Calculated properties

According to r2SCAN+rVV10, Zr2PtSb4 (space group P-4m2) has a calculated band gap of 0.00 eV.
At the DFT (r2SCAN) level, the neodymium copper rhodium oxide Nd2CuRhO6 (space group P21/c) (remark: 4f levels left out) shows a calculated band gap of 0.05 eV.
At the hybrid DFT (HSE06) level, Nd2TiVO6 (space group P21/c) (remark: 4f levels left out) shows a calculated band gap of 1.82 eV.
According to hybrid DFT (HSE06), Li5AsO (space group C2/c) has a calculated band gap of 2.11 eV.